DFT results

Zr6CN5 [#155] was studied in r2SCAN, where its ρ equals 6.952 g/cc, its average distance from each atom to its closest neighbor equals 2.323 angstrom, its lattice constant a equals 5.469 angstrom, its c lattice constant equals 17.41 angstrom and its mean distance d_avg of the 6 nearest atoms from the Zr site equals 2.330 angstrom.

In2Zn3O6 [#160] was studied in HSE06 (remark: without LO-TO splitting), where its ω_max(Γ) equals 712 cm⁻¹.

Within PET-OMAD-S (machine-learned potential), WMoRu2 [I4/mmm] (remark: without LO-TO splitting) is found to have an ω_max(Γ) of 220 cm⁻¹.

Within Hartree-Fock+SOC, Pb3SrS4 [#166] (ε_[1-100] = -0.5%, uniaxial) is found to have a strain energy of 0.161 meV atom⁻¹ and an axial stress under uniaxial loading (tensile positive) of -0.352 GPa.

Ga2SeTeS [Cc] was studied in BLYP, where its harmonic mean of the directional hole effective masses equals 0.934 m0.

Within PBEsol, Na3TeH [Pm-3m] (remark: without LO-TO splitting) is found to have an ω_max(Γ) of 718 cm⁻¹.

Ba2ZrSnO6 [I4/m] was studied in PET-OMAD-S (machine-learned potential), where its incompressibility equals 152 GPa.

Within r2SCAN+SOC, AuPd4 [#12] is found to have an average DOS within approximately ±0.2 eV of the Fermi level of 1.597 states/eV per atom.

Sc3CaN [#221] was studied in r2SCAN, where its lowest optical-branch frequency at the BZ center (negative for an imaginary mode) equals 162.4 cm⁻¹.

PtIrSr2N2 [#47] was studied in PBEsol, where its formation energy equals -0.70 eV per atom.

Within HSE06, SrHfNb2O8 [C2/m] is found to have an average distance between Nb and its 4 nearest neighbours of 1.841 angstrom.

L12 InNi3 (ε_[001] = +1.2%, uniaxial) was studied in HSE06 (remark: without LO-TO splitting), where its ω_max(Γ) equals 252 cm⁻¹.

Within HSE06, Cu2GeS3 [P31m] (remark: doubtful: it includes the strain energy of another functional's geometry) is found to have a relative total energy (Cmc21 phase taken as zero) of 125.0 meV atom⁻¹.

Within rVV10, SnZrHf2Se8 [#156] is found to have a calculated E_g^dir of 0.884 eV.

NbK2AsO6 [#225] was studied in PBEsol, where its VRH shear modulus G equals 135.7 GPa, its polycrystalline Young's modulus (Hill) equals 328.3 GPa, its single-crystal elastic constant C11 equals 391.9 GPa, its single-crystal elastic constant C12 equals 87.02 GPa and its single-crystal elastic constant C44 equals 125.5 GPa.

GaSc2N3 [#139] was studied in ωB97X, where its calculated band-gap energy equals 6.33 eV.

In4PNSb2 [#160] was studied in PET-OMAD-S (machine-learned potential) (remark: without LO-TO splitting), where its ω_max(Γ) equals 499 cm⁻¹.

ordered Mg0.25Cd0.75S [#156] (ε_[0001] = +1.5%, uniaxial) was studied in HSE06, where its V/N equals 24.9 Å³ per atom.

Within HSE06, Ba2Ag2Al [Immm] is found to have a V/N of 31.3 Å³ per atom.

TlTeH [#2] (ε_biax = +0.8% in the (100) plane) was studied in r2SCAN+rVV10 (remark: without LO-TO splitting), where its ω_max(Γ) equals 4337 cm⁻¹.

Within HSE06, Cs2H2FBr3 [Fmm2] (on the lattice of Cs2H2FCl3) (remark: without LO-TO splitting) is found to have an ω_max(Γ) of 3134 cm⁻¹.

ordered Ba0.8Ca0.2S [#139] was studied in rVV10 (remark: doubtful: it includes the strain energy of another functional's geometry), where its formation energy equals -2.26 eV per atom.

Within r2SCAN, Ti2CaO4 [#63] is found to have an average DOS within approximately ±0.4 eV of the Fermi level of 0.417 states/eV per atom.

InBiO4 [P2/c] was studied in r2SCAN, where its V/N equals 13.1 Å³ per atom.